First-principles data

We ran DFT-r2SCAN on an O atom (bonded to 2 In and 2 Zn; 3.55 Å from the defect) at an O vacancy holding one H (charge +1; as H on metal; the missing O was bonded to 3 In and 1 Ga; nearest metals Ga at 1.8 Å, In at 2.4 Å, In at 2.5 Å, In at 2.5 Å and Ga at 3.6 Å) in amorphous indium gallium zinc oxide with an atomic ratio of In:Ga:Zn = 2:1:2 (remark: such values missed their lab check; a learned potential made the glass) and found that its quadrupole coupling C_Q of ¹⁷O is 1.98 MHz and its field-gradient asymmetry η is 0.86.

When an O atom (bonded to 1 In, 1 Ga and 2 Zn at 1.98 to 2.15 Å) in a-InGaZnO4 (cooling rate 270 K/ps) (defect-free, quenched sample 6) is calculated with r²SCAN with semicore states (remark: such values missed their lab check; a learned potential made the glass), the quadrupole coupling C_Q of ¹⁷O is -2.74 MHz.

When an O atom (bonded to 3 Ga at 1.83 to 1.90 Å) (the higher in coupling of 2 such) in amorphous Ga2O3 (defect-free, quenched sample 4) is calculated with LAK on r²SCAN geometries (remark: such values missed their lab check; a learned potential made the glass), the quadrupole coupling C_Q of ¹⁷O is 4.94 MHz.

When an O atom (bonded to 2 Ga and 2 Zn; 3.24 Å from the defect) at an O vacancy (charge +2; the missing O was bonded to 1 In, 1 Ga and 2 Zn; nearest metals Ga at 2.0 Å, Zn at 2.1 Å, Zn at 2.6 Å, In at 2.7 Å and Zn at 3.2 Å) in amorphous indium gallium zinc oxide with an atomic ratio of In:Ga:Zn = 1:1:4 is calculated with HSE06 on r²SCAN geometries (remark: such values missed their lab check; a learned potential made the glass; includes a lasting rearrangement of the glass), the quadrupole coupling C_Q of ¹⁷O is 3.01 MHz.

When an O atom (of a hydroxyl; neighbours Zn at 1.96 Å (which has 5 O), Zn at 2.05 Å (4 O), In at 2.25 Å (5 O); H at 0.976 Å; 0.98 Å from the defect) at interstitial H (charge +1; as a hydroxyl; nearest metals Zn at 2.3 Å, Zn at 2.5 Å, In at 2.7 Å, Zn at 2.7 Å and In at 2.9 Å) in amorphous In-Zn-O with In:Zn = 1:1 is calculated with HSE06 on r²SCAN geometries (remark: such values missed their lab check; a learned potential made the glass; includes a lasting rearrangement of the glass), the quadrupole coupling C_Q of ¹⁷O is -5.58 MHz and the field-gradient asymmetry η is 0.47.

We ran LAK on r²SCAN geometries on an O atom (bonded to 1 In and 2 Ga at 1.86 to 2.20 Å) in amorphous indium gallium zinc oxide with an atomic ratio of In:Ga:Zn = 1:1:2 (defect-free, quenched sample 2) (remark: such values missed their lab check; a learned potential made the glass) and found that its quadrupole coupling C_Q of ¹⁷O is 3.82 MHz.

When an O atom (bonded to 1 Ga and 2 Zn; to 2 Ga and 2 Zn without the defect; 2.67 Å from the defect) at an O vacancy holding two H (charge +2; as one H on metal and a hydroxyl; the missing O was bonded to 2 Ga and 2 Zn; nearest metals Ga at 1.8 Å, Zn at 2.2 Å, Ga at 2.3 Å, Zn at 2.5 Å and Ga at 3.2 Å) in amorphous Ga-Zn-O with Ga:Zn = 5:1 is calculated with LAK on r²SCAN geometries (remark: such values missed their lab check; a learned potential made the glass), the quadrupole coupling C_Q of ¹⁷O is -4.13 MHz.

We ran HSE06 on r²SCAN geometries on an O atom (bonded to 2 In and 1 Ga; 3.88 Å from the defect) at an O vacancy (charge +2; the missing O was bonded to 2 In and 1 Ga; nearest metals In at 2.4 Å, In at 2.5 Å, Ga at 3.0 Å, In at 3.2 Å and Ga at 3.4 Å) in amorphous In-Ga oxide (In:Ga = 3:1) (remark: such values missed their lab check; a learned potential made the glass) and found that its quadrupole coupling C_Q of ¹⁷O is 4.92 MHz.

When an O atom (bonded to 4 In at 2.06 to 2.37 Å) in amorphous In2O3 (defect-free, quenched sample 3) is calculated with r²SCAN with semicore states (remark: such values missed their lab check; a learned potential made the glass; the sign means little, as η is near 1), the quadrupole coupling C_Q of ¹⁷O is 3.14 MHz.

We ran HSE06 on r²SCAN geometries on an O atom (neighbours Zn at 1.89 Å (which has 3 O), Zn at 1.98 Å (4 O), Zn at 2.06 Å (4 O), Zn at 2.17 Å (3 O); 3.3 Å from the defect) at an O vacancy holding one H (charge -1; as H on metal; the missing O was bonded to 4 Zn; nearest metals Zn at 1.7 Å, Zn at 2.1 Å, Zn at 2.2 Å, Zn at 2.7 Å and Ga at 3.1 Å) in amorphous Ga-Zn-O with Ga:Zn = 1:5 (remark: such values missed their lab check; a learned potential made the glass; it may ionize in a larger cell; metals trap two of the electrons, and in HSE06 such forms are almost never as stable as charge +1) and found that its quadrupole coupling C_Q of ¹⁷O is 1.73 MHz and its field-gradient asymmetry η is 0.48.

We ran HSE06 on r²SCAN geometries on an O atom (bonded to 4 In; 3.08 Å from the defect) at interstitial H (charge -1; as a hydroxyl; nearest metals In at 2.5 Å, In at 2.6 Å, In at 2.6 Å, In at 2.7 Å and Zn at 3.4 Å) in amorphous In-Ga-Zn oxide (In:Ga:Zn = 5:1:3) (remark: such values missed their lab check; a learned potential made the glass; it may ionize in a larger cell; metals trap two of the electrons, and in HSE06 such forms are almost never as stable as charge +1; includes a lasting rearrangement of the glass) and found that its quadrupole coupling C_Q of ¹⁷O is 2.83 MHz.

When an O atom (bonded to 1 Ga and 3 Zn; to 4 Zn without the defect; 2.72 Å from the defect) at interstitial H (charge -1; as H on metal; nearest metals Zn at 1.6 Å, Zn at 1.8 Å, Zn at 2.8 Å, Zn at 3.2 Å and Ga at 3.3 Å) in amorphous Ga-Zn-O with Ga:Zn = 1:2 is calculated with LAK on r²SCAN geometries (remark: such values missed their lab check; a learned potential made the glass; usually not the lowest form at this charge; includes a lasting rearrangement of the glass), the quadrupole coupling C_Q of ¹⁷O is 2.36 MHz.

We ran HSE06 on r²SCAN geometries on an O atom (bonded to 2 In, 1 Ga and 1 Zn; 3.94 Å from the defect) at interstitial H (charge -1; as H on metal; nearest metals In at 1.8 Å, In at 1.9 Å, Ga at 3.1 Å, Ga at 3.3 Å and In at 3.3 Å) in amorphous In-Ga-Zn oxide (In:Ga:Zn = 10:1:1) (remark: such values missed their lab check; a learned potential made the glass; usually not the lowest form at this charge; includes a lasting rearrangement of the glass) and found that its quadrupole coupling C_Q of ¹⁷O is -3.06 MHz.

When an O atom (bonded to 2 Ga and 1 Zn; 2.92 Å from the defect) at an O vacancy (charge 0; the missing O was bonded to 1 In and 2 Ga; nearest metals Ga at 1.3 Å, Ga at 1.7 Å, In at 2.5 Å, Ga at 3.1 Å and Ga at 3.4 Å) in amorphous indium gallium zinc oxide with an atomic ratio of In:Ga:Zn = 1:4:1 is calculated with HSE06 on r²SCAN geometries (remark: such values missed their lab check; a learned potential made the glass; the sign means little, as η is near 1), the quadrupole coupling C_Q of ¹⁷O is 4.68 MHz.

We ran DFT-r2SCAN on an O atom (bonded to 2 In and 1 Zn; 3.99 Å from the defect) at interstitial H (charge -1; as H on metal; nearest metals Zn at 1.7 Å, In at 2.0 Å, Ga at 2.7 Å, In at 3.2 Å and In at 3.3 Å) in amorphous In-Ga-Zn oxide (In:Ga:Zn = 2:1:1) (remark: such values missed their lab check; a learned potential made the glass; usually not the lowest form at this charge; the sign means little, as η is near 1) and found that its quadrupole coupling C_Q of ¹⁷O is 4.96 MHz and its field-gradient asymmetry η is 0.94.

When an O atom (bonded to 3 Ga at 1.81 to 1.90 Å) in amorphous indium gallium zinc oxide with an atomic ratio of In:Ga:Zn = 2:2:1 (defect-free, quenched sample 2) is calculated with DFT-r2SCAN (remark: such values missed their lab check; a learned potential made the glass), the quadrupole coupling C_Q of ¹⁷O is 5.85 MHz and the field-gradient asymmetry η is 0.30.